We ran r²SCAN+rVV10 on a Si dangling bond back-bonded to three O atoms near the SiO₂/Si(110) interface (4.3 Å into the amorphous SiO2 from interface 2, total charge 0, reaction: Si• + H2O → Si-OH + H) (remark: one path at one site in one model; an end point may not be fully relaxed; more than one step, with one saddle converged; r2SCAN's zero-point terms may not suit the hybrids; not checked against measurements) and found that its energy of the transition state relative to the neutral dangling bond alone and H2O in the gas is -0.20 eV.